- AuBa2Se (Cmcm, #63): vdW-DF3-opt2 electronic DOS in a window of about ±0.2 eV centered on the Fermi energy 0.653 states/eV per atom
- Li2O4Rb2Th (C2/m, #12), S replacing O (S_{O}) (4-fold site), 1 in every 16 substituted: r2SCAN meta-GGA (remark: doubtful) substitution energy 1.92 eV
- Zn2Ga2Al3 (C2/m), (100) surface, 5.7 Å film: BLYP (remark: doubtful: it includes the strain energy of another functional's geometry) surface formation energy 0.22 J/m²
- InMg3Pd (C2/m, #12), (100) face, 10.2 Å thin film: SCAN+rVV10 E_vac − EF 3.63 eV
- AgHfInPd (F-43m, #216), (110) face, 11.6 Å thin film: r2SCAN+rVV10 surface formation energy 1.66 J/m²
- europium(II) hydride (Pnma, #62), (010) face, 3.6 Å thin film: r2SCAN meta-GGA valence band maximum below the vacuum level 2.25 eV
- Bi2InTe4 (R-3m, #166), freestanding sheet, 2 layers thick: rVV10 calculated E_gap 0.00 eV
- HfPtSe3Te (Cm, #8), freestanding sheet, 2 layers thick: rVV10 (remark: doubtful) E_vac − EF 4.92 eV
- NSnTi3 (Cmcm, #63), neutral Ti monovacancy (V_{Ti}) (15-fold site), 30-atom simulation cell, with respect to the elemental phases: PET-OMAD-S (machine-learned potential) defect formation energy 2.65 eV
- Ru4FeIr4 (I4/mmm), (101) surface, 10.2 Å film: DFT (PBEsol) mean nearest-neighbor separation 2.575 Å, film thickness (nucleus to nucleus) 8.849 Å, shortest interatomic contact 2.544 Å
- BiPt2Sb (P-6m2, #187), neutral native Pt interstitial (Pt_{i}), 32-atom simulation cell, with respect to the elemental phases: r2SCAN meta-GGA defect formation energy 1.13 eV
- Co7FePd4 (P3m1, #156), Zn replacing Co (Zn_{Co}) (site 1 of 7), dopant: Zn, 14.3%: vdW-DF-cx electronic DOS in a window of about ±0.4 eV centered on the Fermi energy 1.083 states/eV per atom, spin polarization ratio near the Fermi energy -53.61 %, total spin magnetic moment of the cell 13.52 μ_B, maximum local spin moment 2.491 μ_B
- Mn2Se3 (R-3, #148): MACE-MPA-0 (machine-learned potential) GH 23.67 GPa, modulus of elasticity (Hill average) 57.59 GPa, C11 73.75 GPa, C12 20.87 GPa, C13 17.12 GPa, C33 52.09 GPa
- BrCl5PtTl2 (I4mm, #107), neutral Br monovacancy (V_{Br}), 36-atom simulation cell, with respect to the elemental phases: GAM (remark: doubtful: it includes the strain energy of another functional's geometry) defect formation energy 0.95 eV
- U2CuAuSn2 (P-6m2): r2SCAN meta-GGA electronic DOS in a window of about ±0.4 eV centered on the Fermi energy 0.881 states/eV per atom, spin polarization ratio near the Fermi energy 43.86 %, maximum local spin moment 2.451 μ_B
- Ca2SrZn3 (P4/mmm, #123), (101) face, 10.5 Å thin film: mTASK E_vac − EF 2.32 eV